Calculated properties

(110)-oriented Mn3Ni5 surface (Cmmm)
functional: DFT (r2SCAN)
surface formation energy: 2.29 J/m2

Ti3GaC2 MAX phase, O at an interstitial site (O_i)
functional: DFT (r2SCAN)
binding energy Eb of one inserted O atom: 3.03 eV
partial atomic volume of a single added O atom: 10.4 Å³